Computed values

At the r2SCAN meta-GGA level, Ag5Mg4Sn (space group P4/mmm, #123) shows a shear modulus of 25.5 GPa, a Young's modulus of elasticity of 68.3 GPa, a Poisson's coefficient ν of 0.34, a density of 6.70 g cm⁻³, a bulk modulus −V(∂P/∂V) of 71.5 GPa and an A^U of 3.1.

At the r2SCAN meta-GGA level, Mg3Pd2Sn (space group P4/mmm, #123) shows a shear modulus of 19.9 GPa, a Young's modulus of elasticity of 54.7 GPa, a Poisson's coefficient ν of 0.37, a density of 6.13 g cm⁻³, a bulk modulus −V(∂P/∂V) of 71.9 GPa and an A^U of 0.50.

At the r2SCAN+U level, Mg3Ni5O8 (space group R-3m) shows a shear modulus of 117 GPa, a Young's modulus of elasticity of 292 GPa, a Poisson's coefficient ν of 0.25, a density of 5.56 g cm⁻³, a bulk modulus −V(∂P/∂V) of 191 GPa and an A^U of 0.01.

According to r2SCAN meta-GGA, Ir5Si4Sr2 (space group Fmmm, #69) has a shear modulus of 71.9 GPa, a Young's modulus of elasticity of 185 GPa, a Poisson's coefficient ν of 0.29, a density of 10.5 g cm⁻³, a bulk modulus −V(∂P/∂V) of 144 GPa and an A^U of 0.64.

According to r2SCAN+rVV10, HAsTeO5 (space group P21/c) has a shear modulus of 22.3 GPa, a Young's modulus of elasticity of 56.4 GPa, a Poisson's coefficient ν of 0.26, a density of 4.65 g cm⁻³, a bulk modulus −V(∂P/∂V) of 39.5 GPa and an A^U of 0.41.

At the r2SCAN meta-GGA level, AgIn6Sr2 (space group P-3m1, #164) shows a shear modulus of 16.6 GPa, a Young's modulus of elasticity of 44.2 GPa, a Poisson's coefficient ν of 0.33, a density of 6.60 g cm⁻³, a bulk modulus −V(∂P/∂V) of 44.5 GPa and an A^U of 0.11.

At the r2SCAN meta-GGA level, Y3O3Se (space group R-3) shows a shear modulus of 58.1 GPa, a Young's modulus of elasticity of 147 GPa, a Poisson's coefficient ν of 0.27, a density of 5.16 g cm⁻³, a bulk modulus −V(∂P/∂V) of 105 GPa and an A^U of 0.07.

At the r2SCAN meta-GGA level, Pd2Pt8Zr (space group C2/m, #12) shows a shear modulus of 71.9 GPa, a Young's modulus of elasticity of 196 GPa, a Poisson's coefficient ν of 0.36, a density of 18 g cm⁻³, a bulk modulus −V(∂P/∂V) of 235 GPa and an A^U of 0.77.

According to r2SCAN meta-GGA, InPdPt (space group C2/m, #12) has a shear modulus of 52.5 GPa, a Young's modulus of elasticity of 143 GPa, a Poisson's coefficient ν of 0.36, a density of 13.9 g cm⁻³, a bulk modulus −V(∂P/∂V) of 169 GPa and an A^U of 0.69.

At the r2SCAN meta-GGA level, AuMn5Pd4 (space group P4/mmm, #123) shows a shear modulus of 64.4 GPa, a Young's modulus of elasticity of 167 GPa, a Poisson's coefficient ν of 0.30, a density of 9.90 g cm⁻³, a bulk modulus −V(∂P/∂V) of 135 GPa and an A^U of 0.87.

At the r2SCAN meta-GGA level, Ni2YZn3 (space group P6/mmm, #191) shows a shear modulus of 54.7 GPa, a Young's modulus of elasticity of 142 GPa, a Poisson's coefficient ν of 0.30, a density of 7.41 g cm⁻³, a bulk modulus −V(∂P/∂V) of 119 GPa and an A^U of 0.05.

According to r2SCAN meta-GGA, CuRu3Y4 (space group P4/mmm, #123) has a shear modulus of 47.8 GPa, a Young's modulus of elasticity of 125 GPa, a Poisson's coefficient ν of 0.31, a density of 7.58 g cm⁻³, a bulk modulus −V(∂P/∂V) of 108 GPa and an A^U of 0.17.

According to r2SCAN meta-GGA, CuF6Si (space group P-1, #2) has a shear modulus of 31.5 GPa, a Young's modulus of elasticity of 75.5 GPa, a Poisson's coefficient ν of 0.20, a density of 3.91 g cm⁻³, a bulk modulus −V(∂P/∂V) of 37.0 GPa and an A^U of 2.3.

According to r2SCAN meta-GGA, Si2TiZr2 (space group P4/mbm, #127) has a shear modulus of 99.2 GPa, a Young's modulus of elasticity of 241 GPa, a Poisson's coefficient ν of 0.21, a density of 5.35 g cm⁻³, a bulk modulus −V(∂P/∂V) of 140 GPa and an A^U of 0.26.

According to r2SCAN+rVV10, Pd2Se3S (space group C2/m) has a shear modulus of 28.1 GPa, a Young's modulus of elasticity of 72.9 GPa, a Poisson's coefficient ν of 0.30, a density of 6.92 g cm⁻³, a bulk modulus −V(∂P/∂V) of 49.4 GPa and an A^U of 2.8.

At the r2SCAN meta-GGA level, Ti2RhN (space group R-3m) shows a shear modulus of 83.9 GPa, a Young's modulus of elasticity of 224 GPa, a Poisson's coefficient ν of 0.33, a density of 7.18 g cm⁻³, a bulk modulus −V(∂P/∂V) of 226 GPa and an A^U of 3.3.